First-principles data

crystal & space group & theory & result & expt. \\
\hline
P$_2$TeSe$_2$ & #12 & r2SCAN+rVV10 & theoretical density 4.68 g/cm³; E$_{hull}$ (compound itself excluded from the hull) 110 meV per atom; cohesion energy 2.95 eV atom⁻¹ & - \\
Al$_4$CdSb$_4$S & #82 & r2SCAN meta-GGA & theoretical density 4.36 g/cm³; E$_{hull}$ (compound itself excluded from the hull) 75 meV per atom; cohesion energy 3.19 eV atom⁻¹ & - \\
HfZrRu$_2$ intermetallic & #225 & r2SCAN meta-GGA & theoretical density 11.47 g/cm³; E$_{hull}$ (compound itself excluded from the hull) 1 meV per atom; cohesion energy 6.95 eV atom⁻¹; Fermi-level density of states 0.19 per eV per atom & - \\
SrLa$_2$WO$_7$ (strontium lanthanum tungsten oxide) & #14 & r2SCAN meta-GGA & theoretical density 7.01 g/cm³; E$_{hull}$ (compound itself excluded from the hull) -17 meV per atom; cohesion energy 6.69 eV atom⁻¹ & - \\
NaAgGa2O4 & I-4 & r2SCAN meta-GGA & theoretical density 5.24 g/cm³; E$_{hull}$ (compound itself excluded from the hull) 49 meV per atom; cohesion energy 4.32 eV atom⁻¹ & - \\
Sr$_2$BiScO$_6$ (strontium bismuth scandium oxide) & #14 & r2SCAN+rVV10 & theoretical density 6.37 g/cm³; E$_{hull}$ (compound itself excluded from the hull) -62 meV per atom; cohesion energy 5.52 eV atom⁻¹ & - \\
ZnAl2GeN4 & Pmn21 & r2SCAN+D4 & theoretical density 4.77 g/cm³; E$_{hull}$ (compound itself excluded from the hull) -3 meV per atom & - \\
Ag2HgGeSeS3 & Cm & r2SCAN+rVV10 & theoretical density 5.90 g/cm³; E$_{hull}$ (compound itself excluded from the hull) 22 meV per atom; cohesion energy 3.15 eV atom⁻¹ & - \\
Li$_2$C$_2$ (lithium carbide) & #71 & r2SCAN+rVV10 & theoretical density 1.36 g/cm³; E$_{hull}$ (compound itself excluded from the hull) 20 meV per atom; cohesion energy 4.73 eV atom⁻¹ & density 1.3 g/cm³ (orthorhombic) \\
Cu3SiS4 & I-42m & r2SCAN meta-GGA & theoretical density 4.14 g/cm³; E$_{hull}$ (compound itself excluded from the hull) -18 meV per atom; cohesion energy 4.06 eV atom⁻¹; Fermi-level density of states 0.83 per eV per atom & - \\
NaZn(OH)$_3$ (sodium trihydroxozincate) & #106 & r2SCAN+rVV10 & theoretical density 3.13 g/cm³; E$_{hull}$ (compound itself excluded from the hull) -6 meV per atom; cohesion energy 3.69 eV atom⁻¹ & - \\
Ti3Ir2In3 & P-62m & r2SCAN meta-GGA & theoretical density 10.25 g/cm³; E$_{hull}$ (compound itself excluded from the hull) -26 meV per atom; cohesion energy 5.04 eV atom⁻¹; Fermi-level density of states 0.28 per eV per atom & - \\